Calculated properties

Q: What does PBE+D3(BJ) give for Cd substituting for In in CuInSe2 [R3m] (1 in 7)?
A: The N(E) within ~0.4 eV of EF is 0.144 states/eV per atom.

Q: What does LDA give for a cadmium-for-indium substitution (site 1 of 2) in MgIn3 [I4/mmm] (1 in 27)?
A: The N(E) within ~0.4 eV of EF is 0.449 states/eV per atom.

Task: estimate the PBE result for a neutral aluminum antisite on the silicon site in SiAl2 [P-3m1] (27-atom cell).
Answer: N(E) within ~0.4 eV of EF 0.418 states/eV per atom

Task: estimate the LDA result for C substituting for B in YB6 [Pm-3m] (16.7% C).
Answer: N(E) within ~0.4 eV of EF 0.232 states/eV per atom

Q: What does PBE give for L12-ordered Fe3Pt?
A: The N(E) within ~0.4 eV of EF is 1.103 states/eV per atom, the spin polarization near EF is -52.48 % and the largest on-site spin moment is 2.693 μB.
In the lab, it shows an ordered moment of 2.7 μB (Cu3Au type, for Fe, 4.2 K, atomically ordered).

Q: What does PBE give for La2Pt3AuSn4 [Amm2]?
A: The N(E) within ~0.4 eV of EF is 0.501 states/eV per atom.

Q: What does PBE give for Zr3N2 [R-3c]?
A: The N(E) within ~0.4 eV of EF is 0.465 states/eV per atom.

Q: What does PBE give for BaMg2Al2 [Cm]?
A: The N(E) within ~0.4 eV of EF is 0.557 states/eV per atom.